Calculated properties

We ran DFT-PBEsol on Ge4Sn2S4TeSe (space group Cm) (-0.5% biaxial strain in the (001) plane) and found that its first-shell Ge bond distance (max.) is 2.920 Å and its out-of-plane strain ε_⊥ for the (001) orientation is 0.177 %.
We ran DFT-PBEsol on Si4Ge3Sn (space group Cm) (-3% biaxial strain in the (001) plane) and found that its first-shell Ge bond distance (max.) is 2.585 Å and its out-of-plane strain ε_⊥ for the (001) orientation is 1.848 %.
When SnPbGe2Si8 (space group P1) (-1.2% biaxial strain in the (010) plane) is calculated with DFT-r2SCAN, the first-shell Ge bond distance (max.) is 2.680 Å and the out-of-plane strain ε_⊥ for the (010) orientation is 0.692 %.
When C49 hafnium digermanide (+2% uniaxial deformation along [001]) is calculated with DFT-r2SCAN, the first-shell Ge bond distance (max.) is 2.878 Å and the strain averaged over the two transverse directions is -0.573 %.
When ordered Sn2.5Ge0.5Si2C (space group No. 8) (biaxial ε_∥ = +1%, (001) plane) is calculated with DFT-r2SCAN, the first-shell Ge bond distance (max.) is 2.172 Å and the out-of-plane strain ε_⊥ for the (001) orientation is -0.406 %.
We ran DFT-r2SCAN on CaGe (space group No. 63) (biaxial ε_∥ = -3%, (001) plane) and found that its first-shell Ge bond distance (max.) is 2.583 Å and its out-of-plane strain ε_⊥ for the (001) orientation is 1.522 %.
When CaGe3S4 (space group Pm) (+1.2% biaxial strain in the (010) plane) is calculated with rVV10, the first-shell Ge bond distance (max.) is 3.166 Å and the out-of-plane strain ε_⊥ for the (010) orientation is -0.664 %.
When C54 TiGe2 (space group Fddd) (-1% biaxial strain in the (001) plane) is calculated with DFT-r2SCAN, the first-shell Ge bond distance (max.) is 2.880 Å and the out-of-plane strain ε_⊥ for the (001) orientation is 0.473 %.